[B3LYP] In6P2AsSb3 (Pm), Bi-on-Sb substitution (site 3 of 3), 1 of 6 replaced: calculated widest gap near the Fermi level = 0.320 eV, calculated gap between filled and empty levels = 0.320 eV
[HSE06] calcium zinc gallium germanide (Ca2Zn3GaGe4) (C222), Bi-on-Ge substitution (site 1 of 3), 1 of 12 replaced: density of states within about 0.4 eV of the Fermi level = 0.179 states/eV per atom